Computed values

[(RPA+rSE)@PBEsol//r2SCAN+rVV10] S-substituted monoclinic HfO₂(1̄11) (5.3 O/nm² replaced, initially bare surface), reaction O(surface) + H2S(g) → S(surface) + H2O(g), 1.31 nm² cell (remark: not checked against measurements; rSE may overbind here): mean reaction energy (from zero up to this coverage) = 0.33 eV
[r2SCAN+rVV10] clean Al(111) surface after uptake of 3.6 O atoms/nm², reaction H2O(g) → O(surface) + H2(g), 0.83 nm² cell (remark: this method missed its lab check): mean reaction energy (from zero up to this coverage) = -2.31 eV
[RPA@PBEsol//r2SCAN+rVV10] initially bare AlN(10-10), after adsorbing 9.7 HF per nm², reaction HF(g) → HF(surface, split or whole), 0.93 nm² cell (remark: not checked against measurements; a rebuilt layer, which a real surface needn't reach): mean reaction energy (from zero up to this coverage) = -2.64 eV
[rev-vdW-DF2//r2SCAN+rVV10] H-adsorbed Si(100) (θ = 1.7 H/nm², clean starting surface: p(2×2), buckled dimers), reaction H(g) → H(surface), 1.18 nm² cell (remark: r2SCAN+rVV10 missed its lab check on metals): mean reaction energy (from zero up to this coverage) = -3.34 eV